Crystal & Space group & System & Functional & Result \\
\hline
NbPd$_{2}$Zn & P4/mmm, No. 123 & - & r2SCAN meta-GGA & density 10.25 g/cm³; energy above competing phases 4 meV/atom; cohesive energy 4.48 eV/atom; states at Fermi level 0.47 per eV per atom \\
CeMgN$_{2}$ & R$\bar{3}$m, No. 166 & - & r2SCAN meta-GGA & elongation of the equilibrium shape 1; flatness of the equilibrium shape 1.07; share of the equilibrium shape on its main form of face 95 %; mean surface energy of the equilibrium shape 0.795 J/m²; formation energy of a 5 nm particle -1.168 eV per atom; sphericity of the equilibrium shape 0.83 \\
TaNb$_{2}$C$_{2}$ & R$\bar{3}$m, No. 166 & - & r2SCAN meta-GGA & elongation of the equilibrium shape 1; flatness of the equilibrium shape 1.031; mean surface energy of the equilibrium shape 2.17 J/m²; formation energy of a 5 nm particle -0.404 eV per atom; sphericity of the equilibrium shape 0.84 \\
CuPt(CN)$_{4}$ & Cmcm, No. 63 & - & HSE06 hybrid DFT & calculated band gap 3.35 eV \\
Y$_{2}$Zn$_{3}$ & Cmcm, No. 63 & - & r2SCAN+rVV10 & bulk modulus 71 GPa \\
K$_{24}$Ag$_{7}$GaF$_{48}$ & P$\bar{1}$, No. 2 & - & r2SCAN meta-GGA & volume 16.4 Å³ per atom \\
BaLaGaO$_{4}$ & P2$_{1}$2$_{1}$2$_{1}$, No. 19 & - & HSE06 hybrid DFT & calculated least direct gap 5.70 eV; density 6.35 g/cm³; energy above competing phases -1 meV/atom \\
Nb$_{4}$WSe$_{10}$ & Cmcm, No. 63 & (001) surface plane, slab: large & the study of adsorption in HSE06 (starting from r2SCAN+rVV10's structures) & adsorption energy of CO by HSE06 0.01 eV \\